First-principles data

Calculations on MoCp(CO)2(NO) adsorbed on Mo(110) precovered with 4.6 O per nm² (periodic surface cell of 1.75 square nanometres) with rev-vdW-DF2 yield a q_Bader(ads) of -2.72 e, a work function change upon adsorption, ΔΦ of -0.52 eV and a wavenumber of the stiffest harmonic adsorbate mode of 3159 cm⁻¹.
With rev-vdW-DF2, we obtain for CH2CH2I on F/Rh(111) at an F precoverage of 9.9 atoms/nm² (periodic surface cell of 1.01 square nanometres) a q_Bader(ads) of 0.62 e, a work function change upon adsorption, ΔΦ of -1.25 eV and a wavenumber of the stiffest harmonic adsorbate mode of 3047 cm⁻¹.
With rev-vdW-DF2, we obtain for Ru(hfac)2(CO)2 adsorbed on Ru(0001) precovered with 15.7 Zn per nm² (1.59 nm² cell, hfac: hexafluoroacetylacetonate) a q_Bader(ads) of -0.13 e, a work function change upon adsorption, ΔΦ of -0.01 eV and a wavenumber of the stiffest harmonic adsorbate mode of 3160 cm⁻¹.